Simulation summary

formula & symmetry & case & method & remark & result \\
\hline
Al$_{3}$Li & Pm$\bar{3}$m, cubic & V_Al-V_Li divacancy & DFT (r2SCAN) & not checked against measurements; its lowest form is 2 × Li vacancy plus Li on Al's site & migration volume 0.0 Å^3; ν$_{0}$ (Vineyard) 13 THz \\
a single Pd adatom at a close-packed step of Pd(100) & - & - & RPBE & the same calculation in r2SCAN+rVV10 missed its lab check on barriers; the slab's magnetism may be an artefact & terrace migration energy for hopping, upper terrace 0.661 eV; hop barrier for an adatom attached at the step's foot, moving along the step 0.410 eV; activation energy for hopping down over the step edge, starting at the upper edge 0.874 eV; saddle-point energy for hopping down the step relative to the terrace-diffusion saddle point 0.219 eV; activation energy for step descent via the exchange mechanism, starting at the upper edge 0.796 eV; excess energy of the exchange-descent transition state over the terrace-diffusion transition state 0.142 eV \\
diamond cubic Si & Fd-3m & Zn on Si's site next to interstitial Ni, charge -1, spin 1/2, about Cs symmetry, nucleus: Ni with 5 Si at 2.30 to 2.34 Å and 1 Zn at 2.38 Å, part of the defect and with the most spin & PBEsol on HSE06 geometries & not checked against measurements & C$_{Q}$(⁶¹Ni) 1.85 MHz \\
hydroxyl-terminated monoclinic HfO$_{2}$ ($\bar{1}$11) (terminal OH: 2.3 nm⁻², bridging OH: 2.3 nm⁻², H$_{2}$O: 2.3 nm⁻²) & - & N atom (in C6H18N3Zr; bonded to 2 C and Zr; one of 2 alike) of the adsorbed product of the step O-H* + Zr(NMe2)4 → O-Zr(NMe2)3* + HNMe2, θ = 0.76 nm⁻² & PBEsol ΔSCF on r2SCAN+rVV10 geometries & not checked against measurements; the product may have lower forms & N 1s binding energy shift with respect to N bound to 2 C and one Zr in gas-phase TDMAZr -0.33 eV \\